DFT results

- Mg2CrIr5B2 in P4/mbm: r2SCAN electron occupation of the 3d subshell per chromium atom 4.9, EF-referenced center of mass of the occupied Cr 3d partial DOS -2.19 eV, electron occupation of the 5d subshell per iridium atom 8.1, EF-referenced center of mass of the occupied Ir 5d partial DOS -3.25 eV, electron occupation of the 2p subshell per boron atom 2.6, EF-referenced center of mass of the occupied B 2p partial DOS -5.34 eV